Simulation summary

Fe2(OH)3Cl (C2/m), (11-1) surface, ending in O2H2 over 2 Fe, from the bulk band edges
functional: r²SCAN+U
ionization energy: 4.89 eV

cesium lutetium cadmium telluride (CsLuCdTe₃) (Cmcm, no. 63), (011) surface plane, Cd termination above Te, from the bulk band edges
functional: r²SCAN+rVV10
electron affinity: 2.93 eV